Calculated properties

crystal	symmetry	case	method	remark	electron affinity (EA) [eV]
BeHg₅Te₆(010) slab	Cm, #8	20.2 Å thick layer	HSEsol	-	4.43
AgZn₂AlSe₄(100) slab	I4̄2m, #121	8.6 Å thick layer	GGA-PBEsol	-	4.53
YZnPS	-	Se_S in a sheet, on 1 of 8 sublattice sites	HISS	doubtful	4.91
CaLaAsSe	R3m	(11-20) surface, 6.4 Å film	HISS	-	2.90
PbTiO₃ (lead(II) titanate)	C2/m, #12	(010) facet, 3.8 Å thick layer	HSE	-	1.95
Cd₃Se₂Te(010) slab	Imm2, #44	13.2 Å thick layer	HSE	-	4.10
Rb₂AgBiCl₆ (rubidium silver bismuth chloride)	I4/m, #87	(100) facet, 14.6 Å thick layer	r2SCAN+D3(BJ)-ATM	-	3.70
cubic boron monoarsenide(110) slab	-	16.9 Å thick layer	DFT-LDA	-	5.07